Simulation summary

formula; system; method; remark; result
the gas-phase reaction In(tBu)3 → In(tBu)2 + tBu; -; r2SCAN-D4//PBE0-D3(BJ); not checked against measurements; bond dissociation enthalpy, ΔH_298 165.5 kJ mol⁻¹
gas-phase reaction Os(CO)5 → Os(CO)4 + CO; -; ωB97M-V//PBE0-D3(BJ); "this method missed its lab check; may be wrong, to judge by measurements"; "bond dissociation enthalpy, ΔH_298 179.9 kJ mol⁻¹; Gibbs free energy change of the reaction at 298 K and 1 bar 133 kJ mol⁻¹; Gibbs free energy change of the reaction at 500 K and 1 bar 100 kJ mol⁻¹; Gibbs free energy change of the reaction at 700 K and 1 bar 67 kJ mol⁻¹"
the gas-phase reaction Hf(GeH3)Cl3 → HfCl3 + GeH3; -; ωB97M-V//PBE0-D3(BJ); not checked against measurements; "bond dissociation enthalpy, ΔH_298 247.2 kJ mol⁻¹; Gibbs free energy change of the reaction at 298 K and 1 bar 201 kJ mol⁻¹; Gibbs free energy change of the reaction at 500 K and 1 bar 168 kJ mol⁻¹; Gibbs free energy change of the reaction at 700 K and 1 bar 135 kJ mol⁻¹"
gas-phase reaction ZrBr2 → ZrBr + Br; -; ωB97M-V//PBE0-D3(BJ); "not checked against measurements; a ground state's spin is unsure; spin-orbit coupling is treated only roughly"; "bond dissociation enthalpy, ΔH_298 445.9 kJ mol⁻¹; Gibbs free energy change of the reaction at 298 K and 1 bar 413 kJ mol⁻¹; Gibbs free energy change of the reaction at 500 K and 1 bar 390 kJ mol⁻¹; Gibbs free energy change of the reaction at 700 K and 1 bar 366 kJ mol⁻¹"
gas-phase reaction Sr(dmae)2 → Sr(dmae) + dmae; dmae: 2-dimethylaminoethoxo; PBE0-D3(BJ); not checked against measurements; "bond dissociation enthalpy, ΔH_298 399.7 kJ mol⁻¹; entropy of reaction at 298 K and 1 bar 202 J/(mol K)"
gas-phase reaction Ti(NMe2)3(dmp) → Ti(NMe2)3 + dmp; dmp: 3-dimethylaminopropyl; PBE0-D3(BJ); not checked against measurements; "bond dissociation enthalpy, ΔH_298 261.6 kJ mol⁻¹; entropy of reaction at 298 K and 1 bar 241 J/(mol K)"
gas-phase reaction GaHMe2 → GaMe2 + H; -; r2SCAN-D4//PBE0-D3(BJ); not checked against measurements; bond dissociation enthalpy, ΔH_298 327.2 kJ mol⁻¹
gas-phase reaction Mo(NMe2)4 → Mo(NMe2)3 + NMe2; -; PBE0-D3(BJ); not checked against measurements; "bond dissociation enthalpy, ΔH_298 272.7 kJ mol⁻¹; entropy of reaction at 298 K and 1 bar 219 J/(mol K)"